Calculated properties

Task: estimate the DFT (LDA) result for the (010) facet of monoclinic strontium zirconium palladium telluride (SrZrPdTe3) [P21/m, monoclinic] (4.1 Å film) (remark: doubtful: it includes the strain energy of another functional's geometry).
Answer: E_surf 0.59 J m⁻²

Q: What does DFT (PBEsol) give for the (010) facet of monoclinic lanthanum cobalt carbide (LaCoC) [P21/c, monoclinic] (12.5 Å film)?
A: The E_surf is 1.63 J m⁻².

Task: estimate the hybrid DFT (HSE06) result for tetragonal intermetallic Zr4NbZn5(110) surface [P4/mmm, tetragonal] (9.5 Å film) (remark: doubtful: it includes the strain energy of another functional's geometry).
Answer: E_surf 1.76 J m⁻²

Task: estimate the PET-OMat-S (machine-learned potential) result for tetragonal intermetallic Ti2WRh(110) surface [P4/mmm, tetragonal] (8.7 Å film).
Answer: E_surf 2.31 J m⁻²

Task: estimate the DFT (PBEsol) result for the (100) surface of MoRu [C2] (10.5 Å film).
Answer: E_surf 3.07 J m⁻²

Task: estimate the DFT (r2SCAN) result for orthorhombic HgZn4S3Se2(100) surface [Imm2, orthorhombic] (7.9 Å film).
Answer: E_surf 0.41 J m⁻²

Q: What does r2SCAN+rVV10+SOC give for the (010) facet of monoclinic calcium yttrium copper telluride (CaYCuTe3) [P21/m, monoclinic] (8.4 Å film) (remark: doubtful: it includes the strain energy of another functional's geometry)?
A: The E_surf is 0.76 J m⁻².

Task: estimate the vdW-DF3-opt1 result for monoclinic BaSiSe3(001) surface [C2/m, monoclinic] (16.0 Å film) (remark: doubtful: it includes the strain energy of another functional's geometry).
Answer: E_surf 0.26 J m⁻²